1. Au₂SbSn (Pm): DFT (PBEsol) bulk modulus 97 GPa